Calculated properties

1. the gas-phase reaction Ta2I10 → 2 TaI5: PBE0-D3(BJ) (remark: not checked against measurements) dissociation enthalpy at 298 K 76.1 kJ/mol, reaction entropy at 298 K and 1 bar 205 J/(mol K)
2. gas-phase reaction [V(iPr)4]2 → 2 V(iPr)4: r2SCAN-D4//PBE0-D3(BJ) (remark: not checked against measurements; a ground state's spin is unsure; the dimer is a loose pair) dissociation enthalpy at 298 K 14.8 kJ/mol
3. gas-phase reaction [BH2Et]2 → 2 BH2Et: r2SCAN-D4//PBE0-D3(BJ) (remark: not checked against measurements) dissociation enthalpy at 298 K 146.6 kJ/mol
4. gas-phase reaction [V(vinyl)4]2 → 2 V(vinyl)4: PBE0-D3(BJ) (remark: not checked against measurements; a ground state's spin is unsure; a species has a lower, rearranged form) dissociation enthalpy at 298 K 38.9 kJ/mol, reaction entropy at 298 K and 1 bar 258 J/(mol K)
5. the gas-phase reaction [Ti(OMe)4]2 → 2 Ti(OMe)4: PBE0-D3(BJ) (remark: not checked against measurements) dissociation enthalpy at 298 K 93.3 kJ/mol, reaction entropy at 298 K and 1 bar 242 J/(mol K)
6. gas-phase reaction [In(SH)3]2 → 2 In(SH)3: r2SCAN-D4//PBE0-D3(BJ) (remark: not checked against measurements) dissociation enthalpy at 298 K 115.5 kJ/mol
7. the gas-phase reaction [Al(NHtBu)3]2 → 2 Al(NHtBu)3: ωB97M(2)//PBE0-D3(BJ) (remark: not checked against measurements) dissociation enthalpy at 298 K 222.1 kJ/mol
8. the gas-phase reaction [Sb(OtBu)3]2 → 2 Sb(OtBu)3: ωB97M(2)//PBE0-D3(BJ) (remark: not checked against measurements; the dimer is a loose pair) dissociation enthalpy at 298 K 36.8 kJ/mol